First-principles data

Crystal  Space group  Case  Theory  Remark  Result
K2NaTlI4  P2/m  -  rVV10  -  enthalpy of formation -1.5 eV/atom
ScAuIn  F-43m  -  PET-OMAD-S (machine-learned potential)  -  bulk modulus 89 GPa
ordered BeHg0.5Zn0.5S2  P3m1  -  PBEsol  -  Debye temperature derived from elastic moduli 342.6 K
In4Al3As2Bi5  R3m  -  HSE06  -  calculated energy band gap 0.0 eV
GaAl4P2As3  I-4m2  -  rev-vdW-DF2  -  enthalpy of formation -0.5 eV/atom
Mo3Co  Pm-3n  -  r2SCAN  -  lattice parameter a 4.875 Å; ρ 9.939 g/cm^3; average nearest-neighbor distance 2.510 Å; mean bond length at the Mo site for 14-fold coordination 2.833 Å
Cu2Sb  Fm-3m  -  PBEsol  -  density of states within about 0.2 eV of the Fermi energy 0.360 states/eV per atom; avg. Fermi velocity v_F 9.358 10⁵ m/s
ordered In0.2Ga0.4Al0.4Sb  Cm  -  GW (G₀W₀@HSE06)  -  calculated smallest direct gap 1.373 eV
GaB2NAs2  P3m1  -  PBEsol  -  stiffness matrix element C44 88.10 GPa; Poisson's ratio (Hill) 0.193; longitudinal wave velocity of the polycrystalline aggregate 7.300 km/s; polycrystalline shear wave velocity 4.502 km/s; Debye temperature derived from elastic moduli 627.9 K
Pt3SO5  R3  -  TASK  -  orientationally averaged effective hole mass (harmonic average) 1.725 m0
LiMg2Hf3Ir6  Immm  -  r2SCAN+rVV10  -  mean atomic volume 16 A^3/atom
ordered Cd0.6Zn0.4Se0.4Te0.6  Imm2  -  SevenNet-0 (machine-learned potential)  -  enthalpy of formation -0.5 eV/atom
LuScIn4S8  C2/m  -  HSE06  -  density of states within about 0.4 eV of the Fermi energy 0.330 states/eV per atom; ScIn2S4–LuIn2S4 mixing energy (Imma endmembers as reference) 3.185 meV atom⁻¹
tI16-B2CO  -  at 5 GPa  DD-RSH-CAM  -  calculated smallest direct gap 5.827 eV
Cd3Zn2STe4  Cm  -  HSE06  -  min. Te–1NN distance 2.658 Å; distance from Te to its farthest first-shell neighbor 2.852 Å
ordered Sn0.25Ge0.75  P3m1  -  HSE06  -  calculated energy band gap 0.0 eV
In4Al4NAs7  R3m  -  LDA  -  mean atomic volume 23 A^3/atom
SrCuSn  P4/nmm  -  HSE06  -  enthalpy of formation -0.4 eV/atom
Ta4V2N3  C2/m  -  PET-OMat-S (machine-learned potential)  -  enthalpy of formation -0.9 eV/atom
BiSbSeTe2  P2/m  -  PBEsol0  doubtful: it includes the strain energy of another functional's geometry  Sb2SeTe2–Bi2SeTe2 mixing energy (R-3m endmembers as reference) 1.675 meV atom⁻¹
KNaZrCl6  I-4  -  MS-PBEl  doubtful: it relaxed to a cell whose proportions differ from the given one's by over 8%  average electron effective mass 3.05 m0
HfGe  Fm-3m  -  HSE06  -  density of states within about 0.2 eV of the Fermi energy 0.192 states/eV per atom; avg. Fermi velocity v_F 6.533 10⁵ m/s
MgZrPdGa  F-43m  -  HSEsol+SOC  -  calculated energy band gap 0.0 eV
Rb2PdS2  Immm  -  PET-OMat-S+D3(BJ) (machine-learned potential)  without LO-TO splitting  highest phonon wavenumber at q = 0 (without LO–TO splitting) 318 cm^-1
Ca4N2ClI  R-3m  -  r2SCAN  -  calculated smallest direct gap 2.773 eV
Cs4TlI4Cl  I4  -0.8% uniaxial strain along [100]  PET-OMAD-S (machine-learned potential)  -  minimum optical phonon frequency ω_min at the Γ point (imaginary modes negative) 19.34 cm^-1
ZrTi3Sb2P2  P3m1  -  r2SCAN+SOC  -  mean atomic volume 19 A^3/atom
Sc5Al2N7  R-3m  +1.5% biaxial strain in the (0001) plane  PBEsol  -  calculated smallest direct gap 1.322 eV
ZnGaPO  Pca21  -  r2SCAN0  -  calculated energy band gap 3.0 eV
Ba2Bi2O2S3  C2/m  -  r2SCAN  -  lattice parameter a 13.70 Å; b 4.080 Å; cell parameter along the c axis 9.836 Å; ρ 6.062 g/cm^3; average nearest-neighbor distance 2.441 Å; cell angle beta (conventional cell) 125.1 °
Sr2Zn2In2Cd3Ga  C2  -  r2SCAN+rVV10  -  density of states within about 0.2 eV of the Fermi energy 0.402 states/eV per atom
Sc2Cd  Cmcm  -  r2SCAN  -  ρ 4.902 g/cm^3; average nearest-neighbor distance 3.020 Å; lattice parameter a 3.501 Å; b 15.69 Å; cell parameter along the c axis 4.991 Å; average Cd-site bond length (12 nearest neighbors) 3.187 Å